Simulation summary

| formula | symmetry | method | remark | formation energy per atom [eV per atom] |
|---|---|---|---|---|
| ordered In0.5Al0.5Se | Pmn21 | PBEsol | - | -0.54 |
| Ga7N3As4 | R3 | HSE06 | - | -0.31 |
| Al3Rh2Ti | P4/mmm | PBEsol | - | -0.85 |
| Mg2Cd3Se2Te3 | Imm2 | r2SCAN+rVV10 | doubtful: it includes the strain energy of another functional's geometry | -0.81 |